{"compound": "gaseous MgCp(NEt2)", "system": "name: (cyclopentadienyl)(diethylamido)magnesium", "method": "ωB97M-V//ωB97X-D3(BJ)", "remark": "not checked against measurements", "vertical ionization energy [eV]": 7.01, "adiabatic ionization energy [eV]": 6.76}
{"compound": "the aqueous cleavage of the Si-N bond of SiF3-NHSiH3 (a cluster model of silicon nitride) by water", "system": "6 further explicit waters, in pure water, associative path", "method": "ωB97M-V/SMD//B3LYP-D4", "remark": "this method missed its lab check; rough, as its top isn't a saddle; ωB97M-V's Si-N barriers are far below those from measured etch rates", "gas-phase ΔE_el part of the activation Gibbs energy at 25 °C [kJ/mol]": -21.1, "continuum solvation contribution to the Gibbs energy of activation at 25 °C [kJ/mol]": -3.5, "ZPE correction to the activation free energy at 25 °C [kJ/mol]": 6.2, "ΔH‡_thermal (25 °C, excl. ZPE) [kJ/mol]": 2.9, "ΔG‡ − ΔH‡ at 25 °C (entropic term, −TΔS‡) [kJ/mol]": 41.2}
{"compound": "a-InGaO (In:Ga = 3:1)", "system": "Ga atom (bonded to 4 O at 1.83 to 1.93 Å), defect-free, quenched sample 6", "method": "r2SCAN", "remark": "such values missed their lab check; a learned potential made the glass", "⁷¹Ga quadrupolar coupling constant C_Q [MHz]": -11.8, "quadrupolar asymmetry parameter η_Q": 0.54}
{"compound": "hydroxylated α-Al₂O₃(0001) with a bridging OH density of 15.3 nm⁻²", "system": "band of the bend of CH bonded to two C (the 6th highest in wavenumber of 9 such; one mode per cell) at the reacting site after the step O-H* + SiPh(OMe)3 → O-SiPh(OMe)2* + MeOH, 1.4 nm² cell", "method": "rev-vdW-DF2", "remark": "such values missed their lab check in r2SCAN+rVV10; the product may have lower forms", "vibrational frequency in the harmonic approximation [cm^-1]": 903}
{"compound": "alpha-quartz silica", "space_group": "#154", "system": "Ag(Si) defect, net spin 0 μB at charge -1 and 1 μB at charge -2", "method": "DD-r2SCAN", "trap level E_t − E_v (−/2−) [eV]": 5.95, "trap depth E_c − E_t (−/2−) [eV]": 4.63}
{"compound": "bare HfO₂(1̄11) in the monoclinic phase", "system": "reaction Zr(NMe2)4 → Zr(NMe2)3* + NMe2* (dissociative adsorption), 1.31 nm² cell", "method": "ωB97M-V//r2SCAN+rVV10", "remark": "not checked against measurements; other bonds change too", "energy change on going from the separated reactants to the product [eV]": -3.59}
{"compound": "lone tungsten atom on rhodium (111) carrying 25% of a monolayer of carbon", "method": "PBEsol", "remark": "the added element's arrangement is assumed", "shortest interatomic distance to C at the top of the lowest hopping barrier [angstrom]": 1.92, "perpendicular height at the transition state for the most favourable hop, referenced to the clean surface's highest atom [angstrom]": 0.86, "QTAIM (Bader) charge at the saddle point of the lowest-barrier hop [e]": 1.21, "abs(μ_spin) on the adatom (Hirshfeld, easiest-hop saddle) [μ_B]": 0.00}
{"compound": "gas-phase protolysis Mo((CH3)3CN)2(N(CH3)2)2 + CH3OH → Mo((CH3)3CN)2(N(CH3)2)(CH3O) + HN(CH3)2", "method": "transition-state theory with Eckart tunneling on PBE0-D3(BJ)//ωB97X-D3(BJ)", "remark": "the same calculation in ωB97M-V missed its lab check on rates", "log₁₀ of the second-order rate constant (cm³ molecule⁻¹ s⁻¹) in the infinite-pressure limit at 100 °C": -16.8, "log₁₀ of the second-order rate constant (cm³ molecule⁻¹ s⁻¹) in the infinite-pressure limit at 200 °C": -16.6, "log₁₀ of the second-order rate constant (cm³ molecule⁻¹ s⁻¹) in the infinite-pressure limit at 300 °C": -16.4, "log₁₀ of the second-order rate constant (cm³ molecule⁻¹ s⁻¹) in the infinite-pressure limit at 400 °C": -16.2}
{"compound": "ZnF2(110)", "system": "reaction Zn(acnac)2* → Zn vacancy + Zn(acnac)2(g) (acnac = 4-iminopent-2-en-2-olate) at a top Zn atom (originally bonded to 5 F), 1.65 nm² cell", "method": "RPBE//r2SCAN+rVV10", "remark": "not checked against measurements; a state may be metastable", "desorption energy of the etching product [eV]": -0.81}
{"compound": "gaseous BaCl", "system": "name: barium monochloride", "method": "binary-encounter-Bethe (BEB) theory on G0W0 levels//ωB97X-D3(BJ)", "remark": "not checked against measurements; too low, as an outer core shell is left out", "electron energy E_max at peak ionization cross section [eV]": 40}
{"compound": "Hf(NMe2)4 adsorbed on AlN(0001), with OH on three in four of the top Al atoms and H2O on the rest", "system": "coverage 1.00 per nm², intact", "method": "HSE06-D3//r2SCAN+rVV10", "remark": "not checked against measurements; the slab has an unscreened polarization field; the surface is metastable, as it has a lower form; at best metastable, as a reacted form is lower in r2SCAN+rVV10", "adsorption energy, defined as E(adsorbate/surface) − E(surface) − E(free adsorbate) [eV]": -1.17}
{"compound": "amorphous InGaZnO4 of low density (5.24 g/cm³)", "system": "O atom (neighbours Ga at 1.85 Å (which has 4 O), Ga at 1.99 Å (5 O), In at 2.23 Å (6 O), In at 2.47 Å (5 O); 3.33 Å from the defect) at an O vacancy (charge +2; the missing O was bonded to 2 Ga and 1 Zn; nearest metals Zn at 2.3 Å, Ga at 2.5 Å, Ga at 2.7 Å, In at 3.3 Å and Ga at 3.8 Å)", "method": "r2SCAN with a full core hole", "remark": "such values missed their lab check; a learned potential made the glass; includes a lasting rearrangement of the glass", "oxygen K-edge absorption threshold shift ΔE relative to the same atom in the absence of the defect [eV]": -0.38, "O K-edge absorption centroid shift relative to the same atom without the defect [eV]": 0.35}
{"compound": "single Sn adatom on the Re(0001) surface", "method": "transition-state theory on r2SCAN+rVV10", "remark": "this method missed its lab check on barriers", "hopping rate per path in the easiest direction at 25 °C [s⁻¹]": 7.6e+09, "hopping rate per path in the easiest direction at 100 °C [s⁻¹]": 2.2e+10, "hopping rate per path in the easiest direction at 250 °C [s⁻¹]": 7.6e+10}
{"compound": "a-InZnO (In:Zn = 1:5)", "system": "O atom (bonded to 1 In and 3 Zn; 3.91 Å from the defect) at interstitial H (charge +1; as a hydroxyl; nearest metals Zn at 2.4 Å, Zn at 2.6 Å, Zn at 2.6 Å, Zn at 2.8 Å and Zn at 2.9 Å)", "method": "r2SCAN", "remark": "not checked against measurements; a learned potential made the glass; includes a lasting rearrangement of the glass; without the cell's charged background, about 0.2 eV higher per unit of positive charge; with the core hole its sign may differ", "O 1s binding energy shift without final-state effects, relative to the O average in the defect-free film [eV]": -0.06, "change in the atom's initial-state O 1s binding energy on introducing the defect [eV]": 0.08}
{"compound": "amorphous Al3O3N", "system": "one Ne atom, at one cell's lowest site, centred 2.18 Å from the nearest atom of the undisturbed glass, closest contact Ne to Al 2.27 Å", "method": "PBE0-D3(BJ) on r2SCAN+rVV10 geometries", "remark": "not checked against measurements; a learned potential made the glass", "solution energy (relative to the free gas, negative if bound) [eV]": 0.77}
{"compound": "beta-gallium oxide", "space_group": "#12", "system": "(C(O)–Be(Ga)) defect complex, charge 0, spin 1/2, on the Ga site with 4 O at a mean 1.84 Å and the O site with 3 Ga at a mean 1.87 Å, about C1 symmetry, nucleus: Ga with 3 O at 1.83 to 1.89 Å and 1 C at 1.96 Å, 1.96 Å from the atom with the most spin", "method": "r2SCAN on HSE06 geometries", "remark": "this charge is never the stable one; the isotropic part lacks core polarization; in a test radical the isotropic part was over 25% off the all-electron value", "⁶⁹Ga isotropic hyperfine coupling [MHz]": -58.9, "Ga-69 dipolar hyperfine constant A_dip (A∥ = A_iso + 2A_dip) [MHz]": 10.8}
{"compound": "magnesium oxide", "system": "Na(Mg) defect, charge -1, atom: O with 5 Mg at 2.00 to 2.09 Å and 1 Na at 2.22 Å, 2.2 Å from the defect", "method": "r2SCAN ΔSCF", "remark": "such values missed their lab check", "change in oxygen 1s binding energy from its perfect-crystal value [eV]": -0.81, "initial-state O 1s binding-energy shift with respect to the pristine crystal [eV]": -0.87, "final-state relaxation contribution to the O 1s BE shift from the perfect-lattice value [eV]": 0.06}
{"compound": "amorphous Ga-Zn oxide (Ga:Zn = 1:5)", "system": "Zn atom (bonded to 4 O; 3.82 Å from the defect) at interstitial H (charge +1; as a hydroxyl; nearest metals Zn at 2.5 Å, Zn at 2.6 Å, Zn at 2.6 Å, Zn at 2.7 Å and Zn at 2.7 Å)", "method": "r2SCAN", "remark": "not checked against measurements; a learned potential made the glass; includes a lasting rearrangement of the glass; without the cell's charged background, about 0.2 eV higher per unit of positive charge; with the core hole its sign may differ", "Zn 1s binding energy shift without final-state effects, relative to the Zn average in the defect-free film [eV]": 0.12, "change in the atom's initial-state Zn 1s binding energy on introducing the defect [eV]": 0.04}
{"compound": "a shorted capacitor of polar (Pca21) Hf0.5Zr0.5O2 (001) between W(110) electrodes", "system": "8 cation planes thick, ordered alloy, bcc W strained to fit the film, abrupt single-domain model, polarization counted from cubic fluorite, with Mg in place of all the outermost cations and 1 O removed for each outermost cation at its top interface, polarized toward the top interface, planes counted from the interface that the polarization points away from", "method": "r2SCAN+rVV10", "remark": "not checked against measurements; the film became distorted at an interface", "DOS(E_F) of cation plane 7 [per eV per cation]": 0.0071, "DOS(E_F) of cation plane 8 [per eV per cation]": 0.016}
{"compound": "Hf–O bond cleavage in HfF₃-OHf(OH)₃ (a cluster model of HfO₂) by H₂O₂ in aqueous solution with the reagent's O–O bond left intact", "system": "3 further explicit waters, etchant at 1 mol/L, a path on which the metal first binds the new group", "method": "ωB97M-V/C-PCM//B3LYP-D4", "remark": "this method missed its lab check; includes the metal's uptake of water; the metal may hold too few waters; forms with a further bridge, which can be much lower, were left out", "ΔG(isolated reactants → Hf–O cleavage TS4) at 25 °C [kJ/mol]": -124.1, "Gibbs free energy change from the separated reactants to the product complex at 25 °C [kJ/mol]": -148.7}
{"compound": "amorphous mixed oxide of indium, gallium and zinc in the atomic proportions 1:3:6", "system": "O atom (bonded to 2 Ga and 1 Zn; 2.91 Å from the defect) at an O vacancy holding one H (charge -1; as H on metal; the missing O was bonded to 1 Ga and 3 Zn; nearest metals Zn at 1.5 Å, Ga at 1.7 Å, Zn at 2.0 Å, Zn at 2.3 Å and Ga at 3.5 Å)", "method": "r2SCAN", "remark": "such values missed their lab check; a learned potential made the glass; metals trap two of the electrons, and in HSE06 such forms are almost never as stable as charge +1", "C_Q(¹⁷O) [MHz]": 6.00, "quadrupolar asymmetry parameter η_Q": 0.37}
{"compound": "Si vacancy near the interface of nitridated SiO₂ with the polar faces of 4H-SiC", "system": "3.2 Å into the 4H-SiC from interface 1, the Si face, (0001), of 4H-SiC against nitrided SiO2, at a site bonded to 4 C", "method": "HSE06", "remark": "one site in one model; a metastable level; this method missed its lab check", "vertical charge transition level (charge -1 to -2) above the valence-band maximum of 4H-SiC [eV]": 2.53, "E_relax after vertical transition (-1 → -2) [eV]": 0.43, "vertical charge transition level (charge -2 to -1) above the valence-band maximum of 4H-SiC [eV]": 1.75, "E_relax after vertical transition (-2 → -1) [eV]": 0.35, "mass-weighted displacement ΔQ between charge states -1 and -2 [amu^½ Å]": 1.0}
{"compound": "CH2NCH adsorbed on Al/Cu-terminated η2-CuAl(001) (axes b < c < a)", "method": "optB88-vdW//rev-vdW-DF2", "remark": "the same calculation in rev-vdW-DF2 missed its lab check", "E_form (ref. CH₄(g), NH₃(g), H₂(g)) [eV]": 1.99}
{"compound": "a single In adatom on 4H-SiC(0001), with one H on each top Si atom", "method": "PBEsol", "remark": "the same calculation in r2SCAN+rVV10 missed its lab check on metal adatoms", "ΔE_ads from the free atom (negative = exothermic) [eV]": -0.491}
{"compound": "inverse spinel zinc orthostannate", "space_group": "#91", "system": "Moᵢ defect, with the pure elements as reservoirs", "method": "r2SCAN with HSE06 band edges", "remark": "a lower state may be missing; the guest may have taken a host atom's site; an unsure finite-size correction; not checked against measurements", "formation energy with the Fermi level at midgap [eV]": -0.91, "most stable charge state with the Fermi level at midgap [e]": 4}
{"compound": "cubic diamond (carbon)", "system": "(Mg(C)–B(C)) defect complex, charge 0, spin 1/2, about Cs symmetry, nucleus: B with 3 C at 1.52 Å and 1 Mg at 1.88 Å, part of the defect, 3.24 Å from the atom with the most spin", "method": "HSE06", "C_Q(¹¹B) [MHz]": 5.04, "electric field gradient asymmetry parameter": 0.01, "Voronoi atomic spin population ρ [electrons]": -0.002, "s-projected spin magnetization within the atom's PAW sphere [electrons]": -0.001}
{"compound": "reaction SiH3CH3* → CH3* + SiH3* on Co/Si-terminated CoSi(100) precovered with 3.2 Me-amd per nm²", "system": "1.56 nm² cell, Me-amd: N,N'-dimethylacetamidinate", "method": "harmonic transition-state theory on rev-vdW-DF2", "remark": "this method missed its lab check on clean surfaces' barriers; the layer has a lower arrangement that the search missed", "log10 of the reverse reaction rate per site in s⁻¹ at unit coverages and 300 °C": 1.3, "log10 γ (reaction probability per gas-phase collision with the surface, no blocking by the layer, 300 °C)": -11.2}
{"compound": "a-InGaO (In:Ga = 2:1)", "system": "15 O atoms (those within 4 Å of the defect) at an O vacancy holding one H (charge -1; as H on metal; the missing O was bonded to 4 In; nearest metals In at 2.1 Å, In at 2.2 Å, In at 2.3 Å, In at 2.4 Å and Ga at 2.7 Å)", "method": "r2SCAN", "remark": "not checked against measurements; a learned potential made the glass; it may ionize in a larger cell; metals trap two of the electrons, and in HSE06 such forms are almost never as stable as charge +1; without the cell's charged background, about 0.2 eV higher per unit of positive charge", "initial-state contribution to the mean oxygen 1s binding-energy shift from the same atoms in the absence of the defect [eV]": 0.03}
{"compound": "aqueous-phase reaction of two molecules of HF with the low-k SiCOH model cluster Si(OSiH₃)(OH)₂–CH₃ that breaks the Si–C bond", "system": "3 further explicit waters, etchant at 1 mol/L, its parts already together, a second alternative to the lowest path found, dissociative path", "method": "r2SCAN-D4/SMD//B3LYP-D4", "remark": "this method missed its lab check; rough, as a constrained structure stands in for a saddle", "free energy of activation ΔG_act (25 °C, max. rise from reactants or any prior minimum) [kJ/mol]": 157.2}
{"compound": "aqueous-phase scission of the silicon–germanium bond in SiH₂F-GeH₃ (a molecular model for SiGe) by the F⁻ ion", "system": "3 further explicit waters, etchant at 1 mol/L, associative path", "method": "B3LYP-D4/C-PCM", "remark": "this method missed its lab check; ωB97M-V's barriers for Ge and SiGe are far above those from measured etch rates", "Gibbs free energy increase at 25 °C between the two points that define the ωB97M-V barrier [kJ/mol]": 46.7}
{"compound": "gaseous CoH(PF3)3", "method": "ωB97M-V//ωB97X-D3(BJ)", "GS spin multiplicity": 1}
{"compound": "2H-molybdenum disulfide", "system": "(Ta(Mo)–O(S)) defect complex, 2H polytype, at the measured lattice, charge -1, atom: Mo with 1 O at 2.08 Å and 5 S at 2.39 to 2.42 Å, 2.1 Å from the defect", "method": "PBEsol ΔSCF on r2SCAN geometries", "remark": "such values missed their lab check, which had only other elements", "change in molybdenum 3d binding energy from its perfect-crystal value [eV]": -0.27}